| crystal | symmetry | system | functional | result |
|---|---|---|---|---|
| GeSiO4 | Fdd2 | +1.5% uniaxial strain along [001] | DFT-HSE06 | theoretical VBM–CBM gap 6.39 eV |
| Na$_2$H$_{16}$SO$_{12}$ | P-1, #2 | +2.25% biaxial strain in the (001) plane | HSE06+D3 | m$_e$* 0.52 m0 |
| LaGe | F-43m | - | PET-MAD-S 1.6 (machine-learned potential) | formation energy per atom -0.12 eV atom⁻¹ |
| CoNiFe6 | Cmmm | - | PBEsol+DMFT | theoretical VBM–CBM gap 0.00 eV |
| ZrMo$_3$S$_7$Te | P3m1, #156 | - | rev-vdW-DF2 | N(E) within ~0.4 eV of E$_F$ 0.187 states/eV per atom |
| NaPuCO5 | P63/mmc | - | DFT-r2SCAN | maximum atom-resolved spin moment 2.414 μ_B |
| PdTe$_2$Br$_6$ | P-1, #2 | at 6 GPa | r²SCAN+D3(BJ) | m$_e$* 0.46 m0 |
| Hf$_2$Zr$_2$Al$_3$ | P6/mmm, #191 | +1% biaxial strain in the (0001) plane | DFT-r2SCAN | volume per atom 19.7 Å^3/atom |